Simulation summary

La₃SnO₆ [No. 36]; r2SCAN; D(EF) with spin-orbit interaction: 0.08 per eV per atom